[r2SCAN] β-trisilicon tetranitride, Ir substituting for Si (Ir_Si), charge +1: distance between Ir and its nearest N neighbour = 1.84 Å, spring constant for stretching between iridium and the closest nitrogen atom = 29.0 eV/Å², interatomic distance r(Ir–N) to the 2nd through 3rd closest N atoms = 1.93 Å, bond-stretching force constant between iridium and each of its 2nd to 3rd closest nitrogen atoms = 18.2 eV/Å², 4th shortest Ir–N interatomic distance = 1.97 Å, Ir–N stretching force constant for the 4th nearest N atom = 13.3 eV/Å²